DFT results

pristine (001) facet of m-HfO2, Si atom (in C4H13N2Si; bonded to H and 2 N, and to O of the surface) of reacted SiH(NMe2)3 (split into C4H13N2Si (on Hf and O) and C2H6N (on Hf)), coverage = 0.95/nm2
functional: r2SCAN ΔSCF on r2SCAN+rVV10 geometries
remark: its lab check passed, but had no case like this; the surface is metastable, as it has a lower form; other products may be lower
core-level Si 2p3/2 binding energy (from the vacuum level of the adsorbate-free surface, calibrated to one measured line): 106.74 eV

C replacing O, plus added H, near the interface of an amorphous HfO2 layer on amorphous InGaZn4O7, d_int = 0.2 Å (in a-HfO2, from interface #1)
functional: TASK
remark: one site in one model; a metastable level in HSE06; the glass itself may hold the carrier; its depth differs with its charge; the same calculation in HSE06 missed its lab check
transition level above valence band of amorphous InGaZn4O7 (0/-1): 1.37 eV

interstitial H in amorphous In2O3 (in cells of 150 atoms), 150-atom sample no. 2
functional: r2SCAN + transition-state theory
remark: a learned potential made the glass; the activation energy is too high, to judge by measurements on In-Ga-Zn oxides
log10 of the defect's diffusivity in cm²/s (charge +1, at 100 °C): -20.8
log10 of the defect's diffusivity in cm²/s (charge +1, at 200 °C): -16.8
log10 of the defect's diffusivity in cm²/s (charge +1, at 300 °C): -14.1
log10 of the defect's diffusivity in cm²/s (charge +1, at 400 °C): -12.3

aqueous acid attack by H3O⁺ on cluster-modeled GeO2 (Ge(OH)3-OGe(OH)3) with hydrolytic Ge-O bond rupture, 4 extra explicit H2O, [etchant] = 1 M, associative pathway
functional: PBE0-D3(BJ)/SMD//B3LYP-D4
remark: this method missed its lab check; probably too high, as the hydronium must stay beside the bond
Gibbs energy of the product complex relative to the separated reactants (25 °C): 22.5 kJ/mol

otherwise Cl-saturated Ge(001)(2×1), reaction SnCl2(g) → SnCl2* (addition to dangling bonds; the Sn atom bridges the two sites) at the two atoms of one dimer (bare Ge and bare Ge), 2.56 nm² surface cell
functional: RPBE//r2SCAN+rVV10
remark: not checked against measurements
reaction energy (from the separated reactants to the product): 0.18 eV

5-layer MoSe2 with AbA BcB AbA CaC AbA stacking, stacking written from the bottom layer up, anion sites capitalized
functional: HSE06 on r2SCAN+rVV10 geometries
remark: not checked against measurements
calculated band gap: 1.50 eV

cubic OsAl (Pm-3m, #221), isolated 3.15 nm thick (100) slab, 21-atomic-layer slab, Al termination on both surfaces, 300 K, current ∥ [010]
functional: RPBE on rescaled r2SCAN geometries
remark: not checked against measurements
ballistic conductance per width: 45.2 G₀/nm
ballistic conductance per cross-sectional area: 1.10 ×10¹⁵ S/m²
ratio to the bulk's ballistic conductance per area: 0.892
ratio to the bulk's conductivity (at the same constant relaxation time): 0.814

GaN(0001), with three F for every four top Ga atoms, after replacing 1.9 N per nm² by 3 F each, removal of one surface atom as GaF3(g), 1.05 nm² surface cell
functional: rev-vdW-DF2//r2SCAN+rVV10
remark: not checked against measurements; an upper bound; the polar slab has an unscreened field
removal energy (at the easiest site found, with any ligands taken from the surface): 4.09 eV

first TS of aqueous HCl-mediated Ti-N bond cleavage in the oxidised Ti nitride surface model cluster TiF3-NHTi(OH)3, 3 further explicit waters, etchant at 1 mol/L, its parts already together, a path on which the metal first binds the new group; at this point: Ti-Cl forms
functional: ωB97M-V/SMD//B3LYP-D4
Ti-N Wiberg bond order (bond to the leaving group): 0.40
intrinsic atomic orbital charge on the central Ti: 1.61 e
intrinsic atomic orbital charge on the leaving N: -0.92 e
Ti-Cl Wiberg bond order (forming bond): 0.21

H-terminated Si(110) (one H per surface Si atom), etch step (*Si)Si(OH)3 + H2O(g) + NH3(g) → *SiH + NH3(g) + Si(OH)4(g) (H2O breaking the last Si-Si back bond, with NH3 as the proton's relay; once the site has reacted with 2 H2O), 1.25 nm² surface cell
functional: HSE06-D3(BJ)//r2SCAN+rVV10 with a ωB97M-V cluster correction
remark: r2SCAN+rVV10 missed its lab check on barriers; a higher saddle may lie on the way; the saddle covers only a later part of the step
activation barrier (from the start of the path): 0.77 eV
transition-state energy (relative to the separated reactants): -0.94 eV

β-Si3N4(0001) with surface densities of 6.0 nm⁻² for NH2 and 6.0 nm⁻² for NH, band of the umbrella of CH3 bonded to C (6 modes per cell) at the reacting site after the step N-H* + Mo(NtBu)2(NMe2)2 → N-Mo(NtBu)2(NMe2)* + HNMe2, cell area 1.5 nm²
functional: DFT (PBEsol)
remark: not checked against measurements; the product may have lower forms
infrared intensity (per cell, field normal to the surface): 18 km/mol

amorphous ternary oxide containing gallium and zinc in a mole ratio of 1 to 1, O atom (bonded to 1 Ga and 2 Zn at 1.81 to 1.94 Å), quenched structure 8, no defects
functional: r2SCAN meta-GGA
remark: such values missed their lab check; a learned potential made the glass; the sign means little, as η is near 1
quadrupole coupling C_Q of ¹⁷O: 3.69 MHz
field-gradient asymmetry η: 0.92